Calculations on rock-salt ScS (space group Fm-3m) with DFT (r2SCAN) yield a theoretical density of 3.62 g/cm3, an energy relative to competing phases of 16 meV atom⁻¹, a cohesive energy E_c of 5.60 eV/atom and an electronic density of states at the Fermi level N(E_F) of 0.51 per eV per atom. When ScS (Fm-3m) is measured, the density is 3.59 g/cm³ (pycnometry).

With r²SCAN+rVV10, we obtain for rocksalt LaTe (space group Fm-3m, #225) a theoretical band gap E_g of 0.00 eV. As measured, it has a band gap of 0 eV (NaCl type, a metal, no gap).

With DFT (r2SCAN), we obtain for the (02-21) surface of Ca2Al3Ge (space group R-3m) a work function of 3.53 eV.

With r²SCAN+rVV10, we obtain for the (011) face of Zr3AuS (space group Cmcm, #63) a work function of 3.51 eV.

With DFT (r2SCAN), we obtain for an isolated Ag impurity in Zr2GaC MAX phase an Ag solution energy E_sol of 0.78 eV, an Ag solution enthalpy at saturation of 0.78 eV and an Ag solute misfit volume ΔV of 2.2 Å3.

Calculations on Sr2CuIn3 (space group Cm) with r²SCAN+rVV10 yield an elongation of the Wulff shape of 1.22, a flatness of the equilibrium crystal shape of 1.08, a relative area of the most exposed facet family in the Wulff construction of 22 %, a Wulff-averaged surface energy of 0.753 J/m², a formation energy of a 5-nanometer particle of -0.284 eV/atom and a sphericity of the Wulff shape of 0.92.

Calculations on SrBi2 (space group Cmcm, #63) with r²SCAN+rVV10 yield a V/N of 33.3 Å³/atom.

Calculations on Mg3Hg2Te5 (space group I-4m2) with r²SCAN+rVV10 yield a V/N of 34.0 Å³/atom.

Calculations on MnBO3 (space group C2/c, #15) with DFT (r2SCAN) yield a formation energy of -2.32 eV/atom.

Calculations on PtSe (space group P42/mmc, #131) with r²SCAN+rVV10 yield a modulus of elasticity in shear of 23 GPa and a Young's modulus E of 66 GPa.

Calculations on ABW-type RbAlSiO4 with hybrid DFT (HSE06) yield a theoretical band gap E_g of 6.25 eV.

Calculations on In5Bi (space group R32, #155) with DFT (r2SCAN) yield a formation energy of 0.04 eV/atom.

Calculations on the (114) face of MgTi4N5 (space group Immm, #71) with RPA, on RPBE's structures yield a CO adsorption energy (RPA) of -1.52 eV.

Calculations on the (331) face of Li2ZnGe (space group F-43m, #216) with r²SCAN+rVV10 (remark: may be polar) yield a surface energy of 0.87 J/m².

With the study of doping limits (r²SCAN, against HSE06's band edges), we obtain for MgZnS2 (space group P-4m2, #115) an n-type doping limit (E_CBM − E_F) of 0.02 eV and an E_pin(p-type) − E_VBM of 0.19 eV.

With DD-r²SCANH with spin-orbit coupling, we obtain for Ge2SiSe6 (space group Ibam, #72) a theoretical band gap E_g of 2.02 eV.